First-principles data

compound & system & theory & result \\
\hline
an intermediate of the gas-phase protolysis Ta(OH)3Br2 + H2O → Ta(OH)4Br + HBr & singlet, whose only reacting bonds are the old H-O and the new Ta-O & ωB97X-D3(BJ) & distance between the H and Br atoms that become bonded in the reaction 2.00 Å; H-Br MBO (bond formed on reaction) 0.30 \\
the transition state of the gas-phase protolysis Ti(OH)Br3 + H2O → Ti(OH)2Br2 + HBr & singlet path & ωB97X-D3(BJ) & incipient H–Br bond distance 1.61 Å; Mayer bond order of the incipient H···Br bond 0.62 \\
Ti(NH$_{2}$)$_{2}$Br$_{2}$ + NH$_{3}$ → Ti(NH$_{2}$)$_{3}$Br + HBr TS (protolysis, gas phase) & singlet path & ωB97X-D3(BJ) & incipient H–Br bond distance 1.54 Å; Mayer bond order of the incipient H···Br bond 0.78 \\
reactant complex (RC) of the protolysis SiBr$_{2}$(OH)$_{2}$(g) + H$_{2}$O(g) → SiBr(OH)$_{3}$(g) + HBr(g) & singlet & ωB97X-D3(BJ) & distance between the H and Br atoms that become bonded in the reaction 3.14 Å; H-Br MBO (bond formed on reaction) 0.00 \\
the reactant complex of the gas-phase protolysis ScBr3 + H2O2 → Sc(OOH)Br2 + HBr & singlet & ωB97X-D3(BJ) & distance between the H and Br atoms that become bonded in the reaction 2.44 Å; H-Br MBO (bond formed on reaction) 0.09 \\
MoBr$_{4}$ + CH$_{3}$OH → Mo(CH$_{3}$O)Br$_{3}$ + HBr TS (protolysis, gas phase) & triplet path & ωB97X-D3(BJ) & incipient H–Br bond distance 1.57 Å; Mayer bond order of the incipient H···Br bond 0.68 \\